First-principles data

## Ti₄ZnGeC₂ in P6̄m2
r2SCAN meta-GGA results
product of resistivity and electron mean free path along the least favourable axis: 61.3 ×10⁻¹⁶ Ω m²